Computed values

formula	symmetry	case	functional	remark	VBM depth below vacuum [eV]
F8 Mg1 O2 V2	-	freestanding sheet	PBEsol	-	9.8
InCrO3	Pnma	(100) surface, 5.4 Å film	r2SCAN	not the ground state	5.1
Ba2AuCuAs2	P-6m2	(11-20) surface, 11.0 Å film	vdW-DF-C09	-	3.1
Al1 As2 Ga2 N1 (010) surface	Cm	5.6 Å slab	HSE06	-	5.6
Zn2OS	I-42d	(110) surface, 8.7 Å film	r2SCAN+rVV10	-	6.2
TiSn2S6	-	sheet	LDA	-	6.9
Ba3 In2 O4 S2 (101) surface	I4/mmm	4.2 Å slab	optPBE-vdW	-	5.1
Sb6SeTe8	-	neutral Te vacancy (site 2 of 4) in a sheet, 30-atom cell	LAK	-	4.8